Y<sub>2</sub>Ag<sub>2</sub>Se<sub>3</sub>S (space group Cm, monoclinic) by MVS => mean electron effective mass 0.76 m_e
TiVW2N4 (space group Pmm2) by DFT (PBEsol) => density of states within about 0.2 eV of the Fermi level 0.324 states/eV per atom, shear modulus (Hill average) 233.8 GPa, Young's modulus (Hill average) 576.7 GPa, Poisson's ratio (Hill average) 0.233, longitudinal speed of sound in a polycrystal 7.673 km/s, transverse speed of sound in a polycrystal 4.525 km/s
In<sub>2</sub>BNP<sub>2</sub> (space group Cm, monoclinic) by DFT (LDA) => density of states within about 0.2 eV of the Fermi level 0.059 states/eV per atom
Sc3ZnC (space group Pm-3m) by DFT (PBEsol) => volume 17.7 Å³/atom
CuAgHgI<sub>4</sub> (copper silver mercury iodide) (space group I-4, tetragonal) by DFT (PBEsol) => mean electron effective mass 0.18 m_e
HfTiNbAu intermetallic (space group P4mm, tetragonal) by PBEsol+SOC => density of states within about 0.2 eV of the Fermi level 1.004 states/eV per atom, mean Fermi velocity 3.527 10⁵ m/s
V2MoAu (space group P4/mmm), on the lattice of Ti2MoAu by mBEEF => density of states within about 0.2 eV of the Fermi level 1.181 states/eV per atom, mean Fermi velocity 2.486 10⁵ m/s
LaAu<sub>2</sub>Sn<sub>2</sub> intermetallic (space group P2<sub>1</sub>/m, monoclinic) by DFT (LDA) => calculated band gap 0.00 eV
SrPtP (strontium platinum phosphide) (space group P-6m2, hexagonal) by DFT (PBEsol) => phonon-limited resistivity at 300 K 28.3 μΩ cm
bismuth niobate (space group C2/c, monoclinic), biaxially strained by +2% in the (001) plane, cell otherwise fixed by MACE-MPA-0 (machine-learned potential) => energy relative to the unstrained cell 8.375 meV/atom, mean in-plane stress, positive in tension 4.578 GPa
PdPt intermetallic (space group R-3m, rhombohedral) by hybrid DFT (HSE06) => lowest optical phonon at the zone centre (negative if imaginary) 46.03 cm⁻¹
Nb4CuGa (space group I422) by PBEsol+DMFT => largest lasting moment of a d shell in the paramagnet 0.120 μB, largest instantaneous moment of a d shell 1.761 μB, mass enhancement of the quasiparticles 1.115
Zr<sub>3</sub>Si<sub>4</sub>C<sub>7</sub> (space group R3m, rhombohedral) by hybrid DFT (HSE06) => calculated band gap 1.40 eV
Zn<sub>7</sub>Se<sub>6</sub>Te (space group Imm2, orthorhombic) by DFT (PBEsol) => elastic Debye temperature 265.3 K
V<sub>6</sub>CuPd intermetallic (space group Pm-3, cubic) by hybrid DFT (HSE06) => formation energy -0.04 eV/atom
CsNaZn2P2 (space group P4mm) by B3PW91 => volume 25.0 Å³/atom
In3AlP2As2 (space group Amm2), +1.5% uniaxial strain along [001] by DFT (PBEsol) (remark: without LO-TO splitting) => highest zone-center phonon frequency 362 cm-1
ordered Mg<sub>0.25</sub>Zn<sub>0.75</sub>O (space group P-43m, cubic) by hybrid DFT (HSE06) => volume 11.9 Å³/atom
rutile iridium oxide, under uniaxial strain of +2% in the [100] direction, other dimensions fixed by hybrid DFT (HSE06) => density of states within about 0.2 eV of the Fermi level 0.386 states/eV per atom, energy relative to the unstrained cell 4.722 meV/atom, uniaxial stress, positive in tension 7.120 GPa
Rh7Co (space group Fm-3m) by DFT (PBEsol) (remark: not the ground state) => formation energy 0.04 eV/atom
Ba<sub>2</sub>PbSnSe<sub>3</sub>S (space group Pm, monoclinic), +2% uniaxial strain parallel to [001] by DD-r²SCANH => calculated smallest direct gap 2.136 eV
PdAl<sub>4</sub>Si (palladium aluminum silicide) (space group R-3m, rhombohedral) by DFT (r2SCAN) => volume 17.5 Å³/atom
akimotoite (MgSiO3) (space group R-3), +4.5% uniaxial strain along [0001], other dimensions held by PET-OMAD-S (machine-learned potential) => energy relative to the unstrained cell 17.88 meV/atom, uniaxial stress, positive in tension 13.67 GPa
Li<sub>7</sub>O<sub>2</sub>I<sub>3</sub> (space group I4/mmm, tetragonal) by DFT (PBEsol) => formation energy -1.59 eV/atom